According to r²SCAN, Al1 F4 Tl1 (P4/mmm) has a heat of formation of -3.26 eV atom⁻¹.
According to r²SCAN, Al5 Au1 Ca1 Pt1 (Imm2) has a heat of formation of -0.69 eV atom⁻¹.